| crystal | space group | case | functional | remark | result |
|---|---|---|---|---|---|
| tetragonal ordered BaIn$_{2.5}$Ga$_{1.5}$ | P$\bar{4}$m2 | - | GGA-PBEsol | - | ΔE$_{f}$ -0.42 eV/atom |
| (001) cubic MnTiF$_{6}$ surface | Fm$\bar{3}$m | 4.0 Å film | r²SCAN | - | CBM depth below vacuum 5.06 eV |
| tetragonal LaZnAl$_{2}$Si | I4mm | neutral La vacancy defect, 25-atom cell | r²SCAN | - | density of electronic states g(E) within roughly 0.4 eV on either side of the Fermi level 0.391 states/eV per atom |
| trigonal Mg$_{3}$Y$_{3}$Ir$_{2}$Zn | P31m | - | r2SCAN+SOC | - | density of electronic states g(E) within roughly 0.4 eV on either side of the Fermi level 0.608 states/eV per atom |
| tetragonal La$_{2}$Co$_{3}$PtAs$_{4}$ | P$\bar{4}$m2 | - | r²SCAN | - | density of electronic states g(E) within roughly 0.4 eV on either side of the Fermi level 0.480 states/eV per atom; spin polarisation of the electronic states near the Fermi level -9.35 %; maximum local spin moment 1.580 μB |
| monoclinic ordered Sc$_{0.375}$In$_{0.25}$Al$_{0.375}$N | P2/m | neutral N interstitial, 32-atom cell | GGA-PBEsol | doubtful: the moment doesn't fit the electron count, so bands are partly filled on this k-mesh | net spin magnetization integrated over the cell 0.750 μB; maximum local spin moment 0.133 μB |
| Ti5Ru4Rh | P4/mmm | (110) surface, 6.5 Å film | r²SCAN | - | density of electronic states g(E) within roughly 0.2 eV on either side of the Fermi level 0.699 states/eV per atom |
| (110) tetragonal Rh$_{2}$NiAl$_{3}$ surface | P4/mmm | 8.4 Å film | HISS | - | workfunction 4.83 eV |
| orthorhombic FeCo$_{4}$Pt$_{6}$Cu | Pmm2 | - | r²SCAN | - | magnetic moment per atom 1.13 μB per atom |
| ZrSnSe4 | - | sheet | GGA-PBEsol | doubtful | workfunction 5.84 eV |
| Nb5Te4 | I4/m | La substituting for Nb (12-fold site), 1 in 15 | HSEsol | - | density of electronic states g(E) within roughly 0.4 eV on either side of the Fermi level 0.504 states/eV per atom |
| orthorhombic Ti$_{3}$NbAl$_{6}$Pt$_{6}$ | Pmm2 | - | GGA-PBEsol | - | bulk elastic modulus 172 GPa |
| A15 Cr3Rh | Pm-3n | Cu substituting for Rh, 1 in 8 | r2SCAN+rVV10 | - | substitution energy E$_{sub}$ 0.52 eV |
| Hf2ZrNi | P4/mmm | (110) surface, 11.2 Å film | WC | - | density of electronic states g(E) within roughly 0.2 eV on either side of the Fermi level 0.958 states/eV per atom |
| TiSn2S2Se4 | P-3m1 | Cl substituting for Se (next to 3 Ti), 1 in 16 | r2SCAN+D3(BJ) | doubtful | net spin magnetization integrated over the cell 1 μB |
| Zr3NbCu2 | P4/mmm | - | SG4 | - | density of electronic states g(E) within roughly 0.4 eV on either side of the Fermi level 1.144 states/eV per atom |